## Co4Rh [I4/m], (001)-plane biaxial strain: +2%
GGA-PBEsol results
remark: without LO-TO splitting
highest-frequency Γ mode without LO–TO splitting: 238 cm^-1